Computed values

(100) TbCoC$_2$ surface [Amm2], terminated by a half-occupied layer of Tb over CoC$_2$ by DFT-r2SCAN -> displacement of surface terbium atoms away from the middle of the slab -0.32 Å
BiSiTe$_3$ [P$\bar{3}$1m], Bi–Te antisite pair, charge: 0 by r2SCAN+rVV10 -> close anti-site pair energy 1.68 eV
rubidium hexafluorozirconate (Rb$_2$ZrF$_6$) [P$\bar{3}$m1], (10$\bar{1}$0) surface, terminated by RbF over 2 F by DFT-r2SCAN -> directionally averaged tensile surface stress 0.1 N/m
Al$_4$SnO$_7$ [Pmn2$_1$], Si atom occupying an Al lattice site, 4b (0.12 0.17 0), allowed μ$_i$ giving the lowest defect E$_{form}$ by r2SCAN with HSE06 band edges -> defect formation energy of the +1 charge state for E$_F$ at the valence band edge -1.98 eV, defect formation energy of the 0 charge state for E$_F$ at the valence band edge 1.87 eV, defect formation energy of the -1 charge state for E$_F$ at the valence band edge 6.72 eV
Ag$_4$CdSi$_2$S$_7$ [Cc], Co atom occupying a Cd lattice site, under the most favorable growth conditions for the defect by r2SCAN with HSE06 band edges (remark: further charges may be stable) -> formation energy ΔE$_f$ with the Fermi level at the center of the bandgap 0.13 eV
CaAl2Te4 [P4/nbm], interstitial Al by DFT-HSE06 (remark: further charges may be stable) -> E(+2/+1) - E$_{VBM}$ 0.15 eV, E$_{CBM}$ - E(+2/+1) 1.82 eV, E(+1/0) - E$_{VBM}$ 1.95 eV, E$_{CBM}$ - E(+1/0) 0.03 eV
Pt3Al [Pm-3m], (110) surface, ending in half a plane of PtAl over 2 Pt by DFT-r2SCAN -> vacuum work function 4.98 eV
BN [F-43m], C on N's site by r2SCAN with HSE06 band edges (remark: further charges may be stable) -> E(0/-1) - E$_{VBM}$ 1.31 eV, E$_{CBM}$ - E(0/-1) 4.48 eV
ZrTi$_2$N$_4$ [Cmcm] by DFT-r2SCAN -> mean atomic volume 10.4 Å3/atom
molybdenum sulfoselenide (MoSeS) [P$\bar{6}$m2], S–Se antisite pair, charge: 0 by r2SCAN+rVV10 -> close anti-site pair energy -0.13 eV
Ge$_7$Si$_{25}$ [P1], In atom occupying a Ge lattice site, at (1.0, 0.99, 0.25) on Wyckoff site 1a, growth optimized to form this defect by r2SCAN with HSE06 band edges -> formation energy ΔE$_f$ with the Fermi level at the center of the bandgap 1.07 eV
double perovskite Ba2YSbO6 [Fm-3m], K on Ba's site by r2SCAN with HSE06 band edges (remark: further charges may be stable) -> E(0/-1) - E$_{VBM}$ 0.61 eV, E$_{CBM}$ - E(0/-1) 5.12 eV
SnSiSe$_3$ [P2$_1$/c], Se self-interstitial by r2SCAN+rVV10 with HSE06 band edges -> E(+2/+1) - E$_{VBM}$ 0.40 eV, E$_{CBM}$ - E(+2/+1) 1.81 eV, E(+1/0) - E$_{VBM}$ 0.52 eV, E$_{CBM}$ - E(+1/0) 1.69 eV, E(0/-2) - E$_{VBM}$ 0.92 eV, E$_{CBM}$ - E(0/-2) 1.29 eV
Ga$_4$TiO$_8$ [C2/m], O self-interstitial, under the most favorable growth conditions for the defect by r2SCAN with HSE06 band edges -> defect formation energy of the +4 charge state for E$_F$ at the valence band edge 0.41 eV, defect formation energy of the +3 charge state for E$_F$ at the valence band edge 0.35 eV, defect formation energy of the +2 charge state for E$_F$ at the valence band edge 0.29 eV, defect formation energy of the +1 charge state for E$_F$ at the valence band edge 1.51 eV, defect formation energy of the 0 charge state for E$_F$ at the valence band edge 3.05 eV, defect formation energy of the -1 charge state for E$_F$ at the valence band edge 5.76 eV
(11$\bar{2}$0) La$_5$RuPb$_3$ surface [P6$_3$/mcm], terminated by La over 2 Pb by DFT-r2SCAN -> directionally averaged tensile surface stress 0.6 N/m
(001) BaCdS$_2$ surface [Pnma], terminated by S over Cd, from the bulk band edges by DFT-HSE06 -> CBM depth below vacuum 3.79 eV